IrLi3N [Pm-3m]
functional: PBEsol
formation energy: 0.48 eV/atom

Si3GeSn2 [Cm]
functional: r²SCAN
formation energy: 0.12 eV/atom

Mn3Co6Ga2Ge [P-3m1]
functional: MACE-MPA-0 (machine-learned potential)
formation energy: -0.26 eV/atom

Nb3WS8 [Imm2]
functional: LDA
remark: doubtful: it includes the strain energy of another functional's geometry
formation energy: -1.25 eV/atom